Computed values

- GeAsSe (space group Pnna), interstitial P, in the growth that favours it most, with chemical potentials relative to the elements of 0 eV for P: r2SCAN+rVV10 with HSE06 band edges (remark: a lower state may be missing; not checked against measurements) defect formation energy of the +1 charge state for E_F at the valence band edge 1.17 eV, defect formation energy of the 0 charge state for E_F at the valence band edge 1.86 eV, defect formation energy of the -1 charge state for E_F at the valence band edge 2.89 eV, defect formation energy of the -3 charge state for E_F at the valence band edge 7.56 eV, formation energy for E_F in the middle of the band gap 1.76 eV
- amorphous InGaZnO_x (In/Ga/Zn molar ratio 2/2/1), O atom (bonded to 3 In and 1 Zn; 3.16 Å from the defect) at interstitial H (charge +1; as a hydroxyl; nearest metals Ga at 2.4 Å, In at 2.6 Å, In at 2.7 Å, In at 3.0 Å and Ga at 3.3 Å): HSE06 on r2SCAN geometries (remark: such values missed their lab check; a learned potential made the glass; includes a lasting rearrangement of the glass) C_Q (e²qQ/h) of ¹⁷O -3.04 MHz
- (0001) surface of graphite, one impact of a neutral 5 eV Ar atom, incident at 45° from the normal, on a line that passes 1.90 Å from C at the top and 1.47 Å from C at the top, slab at 0 K: r2SCAN molecular dynamics (remark: one trajectory, not a mean) max. Ar depth relative to the highest host atom (positive below, negative above) -2.01 Å, projectile–C d_min over the whole run 2.43 Å
- amorphous InGaZnO_x (In/Ga/Zn molar ratio 10/1/1), O atom (bonded to 4 In; 3.13 Å from the defect) at an O vacancy holding one H (charge -1; as H on metal; the missing O was bonded to 4 In; nearest metals In at 2.2 Å, In at 2.2 Å, In at 2.2 Å, In at 2.3 Å and In at 3.6 Å): r2SCAN (remark: such values missed their lab check; a learned potential made the glass; it may ionize in a larger cell; metals trap two of the electrons, and in HSE06 such forms are almost never as stable as charge +1; the sign means little, as η is near 1) C_Q (e²qQ/h) of ¹⁷O 1.56 MHz, electric field gradient asymmetry parameter 0.96
- nickel monoaluminide (NiAl) (space group No. 221), under a constant hydrostatic pressure of 4 GPa, in tension along [100], other stresses relaxed, stress and strain counted from the hydrostatic state: r2SCAN (remark: past the first instability in r2SCAN) frequency of the softest non-translational phonon mode in a small supercell under 40% tensile strain (negative values denote imaginary modes) 0.60 THz, frequency of the softest non-translational phonon mode in a small supercell under 42.5% tensile strain (negative values denote imaginary modes) -1.73 THz, frequency of the softest non-translational phonon mode in a small supercell under 47.5% tensile strain (negative values denote imaginary modes) -3.79 THz, frequency of the softest non-translational phonon mode in a small supercell under 55% tensile strain (negative values denote imaginary modes) -5.08 THz
- amorphous Si2N2O functionalized with NH2 at 1.7/nm², OH at 3.4/nm² and NH at 3.4/nm², reaction N-H* + Si3H8 → N-SiH(SiH3)2* + H2, 1.18 nm² cell: HSE06-D3(BJ)//r2SCAN+rVV10 (remark: not checked against measurements; its edge-sharing tetrahedra may be unusually reactive; one patch of a glass that a learned potential made; the slab has a lower form) reaction energy before product desorption, relative to the separated reactants -0.78 eV, overall reaction energy, separated reactants to separated products -0.74 eV, energy cost of desorbing the volatile by-product 0.04 eV
- the reaction CpH* → (Cp)* + H* on Ru(10-15): r2SCAN+rVV10//rev-vdW-DF2 (remark: the same calculation in rev-vdW-DF2 missed its lab check) forward barrier E_a,fwd, referenced to the adsorbed reactant 0.48 eV, E_TS − E(gas-phase reactant) -2.70 eV
- amorphous In-Ga-Zn oxide (In:Ga:Zn = 3:1:2), H atom (neighbours Ga at 1.68 Å (which has 4 O), In at 1.90 Å (5 O), Zn at 2.16 Å (4 O); nearest O at 2.41 and 2.44 Å) at interstitial H (charge -1; as H on metal; nearest metals Ga at 1.7 Å, In at 1.9 Å, Zn at 2.2 Å, Ga at 3.0 Å and In at 3.4 Å): LAK on r2SCAN geometries (remark: such values missed their lab check, which had only other elements; a learned potential made the glass; the structure isn't a minimum in HSE06; usually not the lowest form at this charge) ²H NMR quadrupolar coupling parameter C_Q 0.079 MHz, electric field gradient asymmetry parameter 0.27